DFT results

Crystal; Symmetry; System; Theory; Result; measured
NaMoO3; R-3c; started as R3c; GGA-PBEsol; "ρ 4.852 g/cm3; mean distance to the closest neighbouring atom 2.058 Å; cell parameter a 5.443 Å; c-axis length 13.36 Å; minimum Mo–neighbor distance d_min 1.933 Å"; -
ordered AcZn0.5Hg0.5; Fm-3m, No. 225; -; r²SCAN; "ρ 9.514 g/cm3; mean distance to the closest neighbouring atom 3.443 Å; cell parameter a 7.951 Å; average of the 8 shortest interatomic distances from the Hg site 3.443 Å"; -
GaAuS3; C2/c, No. 15; -; GGA-PBE; "ρ 5.710 g/cm3; mean distance to the closest neighbouring atom 2.386 Å; cell parameter a 5.540 Å; unit-cell parameter b 11.67 Å; c-axis length 6.996 Å; lattice parameter β (conventional cell) 111.1 °"; -
Mg3Y2As4; P-43m, No. 215; (001) plane strained biaxially by +1.5%; GGA-PBE; "ρ 3.402 g/cm3; mean distance to the closest neighbouring atom 2.762 Å; smallest first-neighbour distance of yttrium 2.736 Å; d_max from Y to its first coordination shell 2.853 Å; out-of-plane strain ε_⊥ for the (001) orientation -1.290 %"; -
Ti3Ga; I4/mmm, No. 139; -; GGA-PBEsol; "ρ 5.604 g/cm3; mean distance to the closest neighbouring atom 2.740 Å; cell parameter a 3.875 Å; c-axis length 8.420 Å; minimum Ga–neighbor distance d_min 2.740 Å"; -
Na2O (sodium oxide); Pn-3m, No. 224; -; GGA-PBE; "ρ 1.571 g/cm3; mean distance to the closest neighbouring atom 2.199 Å; cell parameter a 5.079 Å; average of the 2 shortest interatomic distances from the Na site 2.199 Å"; Na2O (fluorite, Fm-3m): density 2.39 g/cm³ (X-ray)
wurtzite BP; P63mc; -; GGA-PBE; "ρ 2.952 g/cm3; mean distance to the closest neighbouring atom 1.964 Å; cell parameter a 3.199 Å; c-axis length 5.304 Å; average of the 4 shortest interatomic distances from the B site 1.969 Å"; BP (cubic, F-43m): density 2.9 g/cm³ (298 K)
ordered Mg0.875Zn0.125Se; Cmmm, No. 65; -; GGA-PBEsol; "ρ 4.500 g/cm3; mean distance to the closest neighbouring atom 2.692 Å; cell parameter a 7.679 Å; unit-cell parameter b 10.85 Å; c-axis length 7.684 Å; average of the 6 shortest interatomic distances from the Se site 2.715 Å"; -